Ru grain boundary on (11-21) with interstitial hole 3 occupied by O
functional: r²SCAN (VASP, on a learned potential's structure, cutoff ev: 450, mesh ang: 32, semicore: True)
segregation energy per defect: -0.85 eV

C-segregated Σ5(310) boundary in W (interstitial position 1)
functional: r²SCAN (our DFT code, on a learned potential's structure, mesh ang: 24, spin orbit: True)
segregation energy per defect: -2.77 eV
boundary energy: -0.39 J/m²

Σ13(320) Rh grain boundary with B at interstitial site 1
functional: LDA (VASP, on a learned potential's structure, mesh ang: 32)
segregation energy per defect: -1.48 eV
boundary energy: 0.85 J/m²

Mo Σ3(111) CSL boundary with O solute in interstitial void no. 1 (2-fold simulation cell)
functional: LDA (VASP, on a learned potential's structure, mesh ang: 32)
segregation energy per defect: -2.56 eV

Σ13(134) grain boundary in Mo with a vacancy at the tight site in a 2-fold supercell
functional: r²SCAN (our DFT code, on a learned potential's structure, coarse mesh)
segregation energy per defect: -0.214 eV
boundary energy: 2.897 J/m²

Σ17(530) GB in Cu with C occupying interstitial position 1
functional: DFT (r2SCAN)
segregation energy per defect: -0.6 eV
boundary energy: 0.68 J/m²
excess volume: 0.377 Å
specific resistance: 0.374 fΩ m²

Σ11(113) rhodium grain boundary with hydrogen segregated to interstices 1 and 2
functional: PET-MAD (a learned potential, grain ang: 20, relaxed ang: 12)
segregation energy per defect: -0.13 eV
boundary energy: 0.0800 J/m²
excess volume: 0.422 Å

S-decorated Mo Σ9(221) grain boundary (GB variant 2, interstitial site 1)
functional: DFT (r2SCAN)
segregation energy per defect: -2.97 eV
boundary energy: 0.72 J/m²
excess volume: 0.598 Å
specific resistance: 1.085 fΩ m²

W Σ3(112) grain boundary with Si substituted at the loose site
functional: r²SCAN (our DFT code, on a learned potential's structure, grain ang: 18, mesh ang: 48)
segregation energy per defect: -0.28 eV

a Σ9(114) grain boundary in W with O in hole 1, in a 2-fold cell
functional: r²SCAN (our DFT code, on a learned potential's structure, mesh ang: 32, spin orbit: True)
segregation energy per defect: -2.63 eV
boundary energy: 1.66 J/m²

a Σ9(114) grain boundary in W, second form, with Cl for its roomy atom
functional: HSE06 (our DFT code, on a learned potential's structure, mesh ang: 24)
segregation energy per defect: -2.66 eV

Cl-doped Ir Σ13(320) boundary (dopant on the loose substitutional site)
functional: r²SCAN (VASP, on a learned potential's structure, cutoff ev: 450, mesh ang: 32)
segregation energy per defect: -3.33 eV

a Σ19(116) grain boundary in Mo with C in hole 3 and S for its roomy atom and O for its tight atom
functional: PET-MAD (a learned potential, grain ang: 15, relaxed ang: 10)
segregation energy per defect: -1.29 eV
boundary energy: -0.16 J/m²
excess volume: 1.15 Å

Rh Σ11(113) GB + P_Rh at the loose site
functional: LDA (VASP, on a learned potential's structure, mesh ang: 32)
segregation energy per defect: -0.81 eV

Σ5(210) grain boundary in Ir with substitutional S at the loose site
functional: r²SCAN (VASP, on a learned potential's structure, cutoff ev: 450, mesh ang: 32)
segregation energy per defect: -2.36 eV

a (31-40) grain boundary in Ru, second form, with C in hole 1
functional: r²SCAN (our DFT code, on a learned potential's structure, mesh ang: 32)
segregation energy per defect: -1.14 eV

Σ27(115) copper grain boundary with sulfur replacing the host atom at the spacious site
functional: r²SCAN (VASP, on a learned potential's structure, cutoff ev: 450, mesh ang: 32)
segregation energy per defect: -0.37 eV
boundary energy: 0.45 J/m²

W Σ3(112) GB with interstitial F (site 1), interstitial P (site 3) and substitutional S (tight site) in a 3× supercell
functional: DFT (r2SCAN)
segregation energy per defect: -0.71 eV
excess volume: 0.983 Å

Σ3(112) boundary in rhodium decorated with interstitial S in void 1 and interstitial Cl in void 3
functional: r²SCAN (our DFT code, on a learned potential's structure, coarse mesh)
segregation energy per defect: -1.26 eV
boundary energy: -1.33 J/m²

Σ17(410) boundary in copper with one O atom inserted in cavity 1 and another in cavity 2
functional: r²SCAN (VASP, on a learned potential's structure, cutoff ev: 450, mesh ang: 32)
segregation energy per defect: -1.25 eV

Σ5(210) grain boundary in Cu with a vacancy at the tight site in a 2-fold supercell
functional: DFT (r2SCAN)
segregation energy per defect: -1.04 eV
boundary energy: 1.08 J/m²
excess volume: 0.302 Å
specific resistance: 0.175 fΩ m²

Ru (10-11) GB containing a vacancy at its loose site
functional: DFT (r2SCAN)
segregation energy per defect: 0.0400 eV
excess volume: 0.934 Å
specific resistance: 0.57 fΩ m²

C-doped Mo Σ13(510) GB (C_Mo at the tight site)
functional: r²SCAN (our DFT code, on a learned potential's structure, mesh ang: 32)
segregation energy per defect: -1.39 eV
boundary energy: 1.08 J/m²

a Σ9(114) grain boundary in W with B in hole 1
functional: PET-MAD (a learned potential)
segregation energy per defect: -3.48 eV
boundary energy: -0.22 J/m²
excess volume: 0.464 Å